Simulation summary

r²SCAN + Boltzmann transport run on InNi₂Lu₂ [Cmmm], a < b setting (remark: this method missed its lab check) finished: a-axis electron mean free path at 295 K, ρλ/ρ_ph = 9.48 nm, electron mean free path λ along b at 295 K, from the ρλ product and the phonon-limited resistivity = 8.65 nm, electron mean free path λ along c at 295 K, from the ρλ product and the phonon-limited resistivity = 9.22 nm, a-axis electron mean free path at 295 K (current-weighted average) = 10.2 nm, current-weighted electron mean free path along the b axis at 295 K = 9.09 nm, current-weighted electron MFP along c at 295 K = 9.96 nm